First-principles data

DFT-PBEsol gives Ti4Mn3Pd (P4/mmm) (+0.8% uniaxial strain along [110]) a net magnetization of 0.05 Bohr magnetons per atom.